First-principles data

| Crystal | Case | Functional | Remark | Charge state stable for all Fermi levels in the Ge band gap [e] |
|---|---|---|---|---|
| OH-containing Ge_3≡Ge dangling-bond site near the GeO₂/Ge(001) interface | 1.5 Å from interface 2 on the Ge side | HISS | one site in one model; shallow levels aren't counted; a lower structure may be missing | 0.00 |